Calculated properties

Crystal; Space group; Functional; Result
tetragonal HgGa2SnAs4 (mercury gallium tin arsenide); I-42m, No. 121; DFT-PBEsol; "elastic constant C44 41.47 GPa; Poisson's ratio (Voigt–Reuss–Hill average) 0.281; longitudinal sound speed in the polycrystalline material 4.066 km/s; aggregate shear-wave velocity V_S 2.242 km/s; Debye temperature (elastic) 253.5 K"
tetragonal Cs3Ag2I (cesium silver iodide); P4/mmm, No. 123; SevenNet-l3i5 (machine-learned potential); "elastic constant C44 2.76 GPa; Poisson's ratio (Voigt–Reuss–Hill average) 0.337; longitudinal sound speed in the polycrystalline material 1.925 km/s; aggregate shear-wave velocity V_S 0.955 km/s; Debye temperature (elastic) 88.42 K"
tetragonal intermetallic WPtNi; P4/nmm, No. 129; PET-OMat-S (machine-learned potential); "elastic constant C44 96.64 GPa; Poisson's ratio (Voigt–Reuss–Hill average) 0.332; longitudinal sound speed in the polycrystalline material 4.529 km/s; aggregate shear-wave velocity V_S 2.272 km/s; Debye temperature (elastic) 313.2 K"
rhombohedral NiGeO3; R-3, No. 148; MACE-MPA-0 (machine-learned potential); "elastic constant C44 87.86 GPa; Poisson's ratio (Voigt–Reuss–Hill average) 0.293; longitudinal sound speed in the polycrystalline material 7.547 km/s; aggregate shear-wave velocity V_S 4.086 km/s; Debye temperature (elastic) 630.5 K"
tetragonal Na3Au2I (sodium gold iodide); P4/mmm, No. 123; SevenNet-0 (machine-learned potential); "elastic constant C44 5.88 GPa; Poisson's ratio (Voigt–Reuss–Hill average) 0.325; longitudinal sound speed in the polycrystalline material 2.387 km/s; aggregate shear-wave velocity V_S 1.214 km/s; Debye temperature (elastic) 135.6 K"
rhombohedral La2NCl; R-3m, No. 166; MACE-MPA-0 (machine-learned potential); "elastic constant C44 32.90 GPa; Poisson's ratio (Voigt–Reuss–Hill average) 0.284; longitudinal sound speed in the polycrystalline material 4.117 km/s; aggregate shear-wave velocity V_S 2.259 km/s; Debye temperature (elastic) 267.8 K"
InGa3P2Sb2; R3m; DFT-PBEsol; "elastic constant C44 26.26 GPa; Poisson's ratio (Voigt–Reuss–Hill average) 0.269; Vickers hardness (empirical model) 4.826 GPa; longitudinal sound speed in the polycrystalline material 4.445 km/s; aggregate shear-wave velocity V_S 2.499 km/s; Debye temperature (elastic) 281.1 K"
rhombohedral In7P3As4; R3m, No. 160; DFT-PBEsol; "elastic constant C44 25.06 GPa; Poisson's ratio (Voigt–Reuss–Hill average) 0.294; Vickers hardness (empirical model) 4.309 GPa; longitudinal sound speed in the polycrystalline material 4.314 km/s; aggregate shear-wave velocity V_S 2.329 km/s; Debye temperature (elastic) 258.1 K"
tetragonal intermetallic Ca2Rh; I4/mcm, No. 140; PET-OMat-S (machine-learned potential); "elastic constant C44 12.28 GPa; Poisson's ratio (Voigt–Reuss–Hill average) 0.305; longitudinal sound speed in the polycrystalline material 4.208 km/s; aggregate shear-wave velocity V_S 2.230 km/s; Debye temperature (elastic) 250.1 K"
tetragonal intermetallic Ru2Rh3Al5; P4/mmm, No. 123; MACE-MPA-0 (machine-learned potential); "elastic constant C44 121.0 GPa; Poisson's ratio (Voigt–Reuss–Hill average) 0.240; longitudinal sound speed in the polycrystalline material 6.853 km/s; aggregate shear-wave velocity V_S 4.008 km/s; Debye temperature (elastic) 555.1 K"
tetragonal intermetallic IrAuSn4; P4/mmm, No. 123; PET-OMat-S (machine-learned potential); "elastic constant C44 12.59 GPa; Poisson's ratio (Voigt–Reuss–Hill average) 0.405; longitudinal sound speed in the polycrystalline material 3.142 km/s; aggregate shear-wave velocity V_S 1.258 km/s; Debye temperature (elastic) 147.4 K"
rhombohedral ordered Sr0.5Ca0.5O; R-3m, No. 166; PET-OMat-S (machine-learned potential); "elastic constant C44 62.57 GPa; Poisson's ratio (Voigt–Reuss–Hill average) 0.228; longitudinal sound speed in the polycrystalline material 6.437 km/s; aggregate shear-wave velocity V_S 3.820 km/s; Debye temperature (elastic) 501.2 K"